gas-phase dissociative ionization e⁻ + MgEt(OH) → Mg(OH) + C2H5⁺ + 2 e⁻ | B2GP-PLYP-D3(BJ)//ωB97X-D3(BJ) (remark: not checked against measurements) | thermochemical threshold at 0 K 10.43 eV
hydroxylated monoclinic ZrO2 (-111) surface with a bridging OH density of 4.5 nm⁻², reaction O-H* + Ru(tmm)(CO)3 → O-Ru(CO)3(tmm·H)* (Ru(tmm)(CO)3 = tricarbonyl(trimethylenemethane)ruthenium) at a full inhibitor layer of butanethiol (bound by BuSH + OH* → C4H9S* + H2O; 3.0 per nm²), 10 Pa gas pressure, 1.33 nm² cell | transition-state theory on ωB97M-V//r²SCAN+rVV10 (remark: not checked against measurements; with estimated vibrations) | log10 of the surface reaction rate constant relative to the adsorbed state, k in s⁻¹, T = 250 °C -0.1
cluster of 5 Ta atoms on adsorbate-free Si(100) in the p(2×2) buckled-dimer reconstruction, most stable cluster geometry obtained, surface reaction not included | r²SCAN+rVV10 (remark: this method missed its lab check; may include a change of the surface itself; an atom lies within the surface; a larger cell may hold a lower, longer shape; rests on an intact structure that is metastable against reacting with the surface) | energy per atom to break the cluster up completely into isolated adatoms on the surface 0.30 eV | detachment energy of one atom to an isolated adatom -0.16 eV
β-gallium oxide (C2/m), pair made of an interstitial H atom and S on the O site (H_i–S_O), charge +1, at a 3-fold site of O, C1 symmetry, local vibrational mode: the 2nd highest of 2, a bend or wag of H across its bond to O | r2SCAN meta-GGA (remark: the structure may be metastable in r2SCAN) | mode frequency (harmonic) 1001 1/cm | harmonic vibrational frequency with ¹⁸O substituted for ¹⁶O at an O site 0.98 Å from the defect H atom 998 1/cm
In2O3 in the amorphous phase, O atom (bonded to 4 In; 2.89 Å from the defect) at an O vacancy (charge +2; the missing O was bonded to 3 In; nearest metals In at 2.1 Å, In at 2.5 Å, In at 3.3 Å, In at 3.4 Å and In at 3.5 Å) | HSE06 on r²SCAN geometries (remark: such values missed their lab check; a learned potential made the glass; includes a lasting rearrangement of the glass) | ¹⁷O quadrupole coupling C_Q (eQV_zz/h) -4.18 MHz
reaction TiCpCl3(g) + 4 Al(CH3)3(g) → Al3Ti(s) + AlCl3(g) + 17/5 CpH(g) + 103/10 H2(g) | ωB97M-V with measured sublimation enthalpies and rev-vdW-DF2's formation energy of the solid (remark: this method missed its lab check) | change in enthalpy on reaction, ΔH, at 298 K 5.79 eV
cyclo[CCHCHCHCH](ad) → CHCHCHCCH(ad) on IrSi(011) (Si-terminated, axes b < a < c) | RPBE//rev-vdW-DF2 (remark: not checked against measurements) | energy of reaction with all species adsorbed separately 0.33 eV
clean Ru(0001) surface, MoO2Cl2 adsorbed, 1.01 nm² of surface per supercell | RPBE//r²SCAN+rVV10 (remark: not checked against measurements; the adsorbed molecule has a nearly broken bond) | molecular adsorption energy, E(surface + molecule) − E(surface) − E(molecule) -1.07 eV
cation-deficient wurtzite GaN with 6.25% of cation sites vacant to compensate Si on 18.8% of cation sites, zero external stress, random alloy modelled by one Ga36Si9N48 SQS | r2SCAN meta-GGA (remark: not checked against measurements) | lattice constant a 3.134 angstrom | lattice constant c 5.112 angstrom
silanol-terminated SiO2(101) in the α-cristobalite structure, α_OH = 4.9 OH/nm² (single silanols only), reaction O-Ta(NMe2)4* + H → O-Ta(NMe2)3* + HNMe2 (ligand's removal by a hydrogen atom; following O-H* + Ta(NMe2)5 → O-Ta(NMe2)4* + HNMe2; the grafted Ta is bonded to one O of the surface), slab model with a 1.63 nm² lateral cell | RPBE//r²SCAN+rVV10 (remark: not checked against measurements; other bonds change too) | reverse barrier height with respect to the products in their adsorbed state 1.43 eV | energetic span δE, max(E_j − E_i) with state j after state i, desorption included 0.36 eV
cubic diamond (carbon), substitutional As impurity (AsC), charge 0, spin 1/2, about C3v symmetry, nucleus: C with 4 C at 1.53 to 1.55 Å, 4.38 Å from the atom with the most spin, mean of 3 alike | r²SCAN on HSE06 geometries (remark: the cell is far too small for this state; in a test radical the isotropic part was over 25% off the all-electron value) | isotropic ¹³C hyperfine coupling constant 38.0 MHz | dipolar ¹³C hyperfine coupling constant T (A∥ = a_iso + 2T) 0.41 MHz
otherwise clean Ge(001)-2×1, strained by +1.5% in its plane, reaction SiH2* → SiH* + H* (decomposition of an adsorbed fragment; the group's H moves to a surface Ge atom that is two bonds from its site) bridging the two atoms of one dimer (Ge and Ge), 2.64 nm² cell | r²SCAN+rVV10 | zero-point correction to the activation barrier -0.11 eV | ZPE correction to the reaction energy -0.02 eV